compound, space group, system, theory, remark, cleavage energy [J/m2]
MnCoSe2, P-4m2, "sheet, 1 layer", rVV10, doubtful, 0.5